First-principles data

TM gives a neutral In vacancy (site 3 of 3) in In3Ga4AsSb6 (space group P1) (28-atom cell) a theoretical electronic gap between occupied and empty levels of 0.000 eV.

rVV10 gives Pb substituting for In in InGaSe2 (space group Pmma) (1 in 8) a theoretical electronic gap between occupied and empty levels of 0.000 eV.

DFT-LDA predicts that Ge_B (site 3 of 3) in AlBAs2 (space group Cm) (sublattice concentration 1/8) has a theoretical electronic gap between occupied and empty levels of 0.000 eV.

HSE06 hybrid DFT gives Hf substituting for Lu in LuH3 (space group P-3c1) (1 in 6) (remark: doubtful: the cell isn't fully relaxed) a theoretical electronic gap between occupied and empty levels of 0.000 eV.

HSE06 hybrid DFT gives B_Ge in HgGeSb2 (space group I-42d) (12.5% B substitution) a theoretical electronic gap between occupied and empty levels of 0.000 eV.

HSE06 hybrid DFT predicts that Bi_Sn (site 2 of 2) in Sn2GeSiO8 (space group Imm2) (sublattice concentration 1/8) has a theoretical electronic gap between occupied and empty levels of 0.000 eV.

r2SCAN+D3(BJ) predicts that neutral Li_i in PtRb2As2 (space group C2/c) (supercell size: 30 atoms) has a theoretical electronic gap between occupied and empty levels of 0.338 eV.

evGW@r2SCAN gives neutral F_i in trigonal NbLiO3 (supercell size: 40 atoms) a theoretical electronic gap between occupied and empty levels of 3.392 eV.

DFT-LDA gives LTO NiLa2O4 (remark: doubtful: the moment doesn't fit the electron count, so bands are partly filled on this k-mesh) a theoretical electronic gap between occupied and empty levels of 0.000 eV.

r2SCAN meta-GGA gives Si5Ge2Sn3 (space group Imm2) a theoretical electronic gap between occupied and empty levels of 0.127 eV.

DFT (PBEsol) gives Ti_Bi in Al4Bi2O9 (space group Pbam) (sublattice concentration 1/4) a theoretical electronic gap between occupied and empty levels of 0.151 eV.

HSE06 hybrid DFT predicts that neutral Va_P (site 1 of 6) in Al3GaIn2P6 (space group P3m1) (supercell size: 36 atoms) has a theoretical electronic gap between occupied and empty levels of 0.000 eV and a maximum spin magnetic moment on a single atom of 0.107 μ_B.